Ni3La2Ge (space group #166) / PBEsol+DMFT / max. long-lived d moment (PM state) 0.096 μB / largest instantaneous d-shell moment m_inst 1.027 μB / quasi-particle mass in units of the bare band mass 1.303
Ga2CoNb (space group #123), uniaxial [100] strain of -3% / PBEsol+DMFT / max. long-lived d moment (PM state) 0.301 μB / largest instantaneous d-shell moment m_inst 1.706 μB / quasi-particle mass in units of the bare band mass 1.507
NiZnGa (space group Pmmm) / PBEsol+DMFT / max. long-lived d moment (PM state) 0.022 μB / largest instantaneous d-shell moment m_inst 0.941 μB / quasi-particle mass in units of the bare band mass 1.123
Au2AgMnS4 (space group #121) / PBEsol+DMFT / max. long-lived d moment (PM state) 2.236 μB / largest instantaneous d-shell moment m_inst 2.813 μB
Ru2O3 (space group C2/c) / PBEsol+DMFT / max. long-lived d moment (PM state) 0.309 μB / largest instantaneous d-shell moment m_inst 1.394 μB / quasi-particle mass in units of the bare band mass 1.425
Pt5Mn (space group #65) / PBEsol+DMFT / max. long-lived d moment (PM state) 3.981 μB / largest instantaneous d-shell moment m_inst 4.082 μB
Heusler GaMnCo2, uniaxial [110] strain of +1.6%, laterally clamped / PBEsol+DMFT / max. long-lived d moment (PM state) 3.318 μB / largest instantaneous d-shell moment m_inst 3.524 μB
ordered TiS0.5Se0.5Te (space group #5), lattice fixed to that of Sn2SSeTe2 / PBEsol+DMFT / max. long-lived d moment (PM state) 0.000 μB / largest instantaneous d-shell moment m_inst 1.530 μB
AgMnO2 (space group C2/m), -2% biaxial strain in the (100) plane / PBEsol+DMFT (remark: not the ground state) / max. long-lived d moment (PM state) 3.884 μB / largest instantaneous d-shell moment m_inst 3.965 μB
GaPd2Cu (space group Fm-3m) / PBEsol+DMFT / max. long-lived d moment (PM state) 0.017 μB / largest instantaneous d-shell moment m_inst 0.690 μB / quasi-particle mass in units of the bare band mass 1.017
Au2Ag2Nb (space group #8) / PBEsol+DMFT / max. long-lived d moment (PM state) 0.578 μB / largest instantaneous d-shell moment m_inst 1.900 μB / quasi-particle mass in units of the bare band mass 1.314
VPt3 (space group Pm-3m), -2% uniaxial strain along [111] / PBEsol+DMFT / max. long-lived d moment (PM state) 1.341 μB / largest instantaneous d-shell moment m_inst 2.212 μB / quasi-particle mass in units of the bare band mass 2.070
Ta3Mn (space group Cmmm), on the lattice of W3Mn / PBEsol+DMFT / max. long-lived d moment (PM state) 0.536 μB / largest instantaneous d-shell moment m_inst 2.050 μB / quasi-particle mass in units of the bare band mass 1.224
VBrCl (space group #156) / PBEsol+DMFT (remark: not the ground state) / max. long-lived d moment (PM state) 2.981 μB / largest instantaneous d-shell moment m_inst 3.062 μB
LaNiO3 (space group Imma) / PBEsol+DMFT / max. long-lived d moment (PM state) 0.536 μB / largest instantaneous d-shell moment m_inst 1.343 μB / quasi-particle mass in units of the bare band mass 2.621
NiTiSi4 (space group #166), uniaxial [11-20] strain of +0.75% / PBEsol+DMFT / max. long-lived d moment (PM state) 0.127 μB / largest instantaneous d-shell moment m_inst 1.647 μB / quasi-particle mass in units of the bare band mass 1.127
MoNb2Hf (space group #123), under +4.5% shear between [001] and [100] / PBEsol+DMFT / max. long-lived d moment (PM state) 0.103 μB / largest instantaneous d-shell moment m_inst 1.744 μB / quasi-particle mass in units of the bare band mass 1.081
cubic NbBaO3, pressure: 5 GPa / PBEsol+DMFT / max. long-lived d moment (PM state) 0.162 μB / largest instantaneous d-shell moment m_inst 1.484 μB / quasi-particle mass in units of the bare band mass 1.219
In4Co (space group #221) / PBEsol+DMFT / max. long-lived d moment (PM state) 0.158 μB / largest instantaneous d-shell moment m_inst 1.348 μB / quasi-particle mass in units of the bare band mass 1.212
LiPdZr (space group #42) / PBEsol+DMFT / max. long-lived d moment (PM state) 0.009 μB / largest instantaneous d-shell moment m_inst 0.783 μB / quasi-particle mass in units of the bare band mass 1.006
ordered Ta0.5Nb0.5W3 (space group #123) / PBEsol+DMFT / max. long-lived d moment (PM state) 0.068 μB / largest instantaneous d-shell moment m_inst 1.692 μB / quasi-particle mass in units of the bare band mass 1.007
Heusler SnRu2Zr / PBEsol+DMFT / max. long-lived d moment (PM state) 0.000 μB / largest instantaneous d-shell moment m_inst 1.438 μB
YCo2Si2 (space group I4/mmm), on the lattice of YAu2Si2 / PBEsol+DMFT / max. long-lived d moment (PM state) 0.414 μB / largest instantaneous d-shell moment m_inst 1.435 μB / quasi-particle mass in units of the bare band mass 1.676
AlRuSr2O6 (space group #225) / PBEsol+DMFT (remark: not the ground state) / max. long-lived d moment (PM state) 2.290 μB / largest instantaneous d-shell moment m_inst 2.614 μB
PbCu2O3 (space group Cmmm), on the lattice of BaCu2O3 / PBEsol+DMFT / max. long-lived d moment (PM state) 0.786 μB / largest instantaneous d-shell moment m_inst 0.923 μB
orthorhombic CuSrO2, pressure: 7.5 GPa / PBEsol+DMFT / max. long-lived d moment (PM state) 0.785 μB / largest instantaneous d-shell moment m_inst 0.918 μB
Co3PtSi8 (space group Pm-3m) / PBEsol+DMFT / max. long-lived d moment (PM state) 0.048 μB / largest instantaneous d-shell moment m_inst 1.272 μB / quasi-particle mass in units of the bare band mass 1.084
beta-Nb2N (space group P-31m) / PBEsol+DMFT / max. long-lived d moment (PM state) 0.000 μB / largest instantaneous d-shell moment m_inst 1.674 μB / quasi-particle mass in units of the bare band mass 1.093
PbFe2Ba3O9 (space group #164) / PBEsol+DMFT (remark: not the ground state) / max. long-lived d moment (PM state) 3.696 μB / largest instantaneous d-shell moment m_inst 3.865 μB
Ti2O3 (space group Immm) / PBEsol+DMFT / max. long-lived d moment (PM state) 0.177 μB / largest instantaneous d-shell moment m_inst 1.340 μB / quasi-particle mass in units of the bare band mass 1.367
TiBaN2 (space group #129) / PBEsol+DMFT / max. long-lived d moment (PM state) 0.000 μB / largest instantaneous d-shell moment m_inst 1.383 μB
InPd2Pt2 (space group #71) / PBEsol+DMFT / max. long-lived d moment (PM state) 0.041 μB / largest instantaneous d-shell moment m_inst 0.716 μB / quasi-particle mass in units of the bare band mass 1.045